DFT-r2SCAN gives Cs4(CN)Br3 [R3m, rhombohedral] an elastic shear modulus of 5 GPa and a modulus of elasticity in tension of 13 GPa.
DFT-HSE06 predicts that MnFeF6 [P-3, trigonal] has a volume per atom of 15.4 Å^3/atom.
r2SCAN+rVV10 gives Bi2SbSe5 [P2/m, monoclinic] a volume per atom of 29.2 Å^3/atom.
r2SCAN+rVV10 gives In5SnBi3 [P-43m, cubic] a mass per unit volume of 6.86 g/cm3, a signed distance to the hull of all other phases (positive above) of 61 meV per atom, an E_coh of 2.65 eV atom⁻¹ and a D(EF) of 0.14 per eV per atom.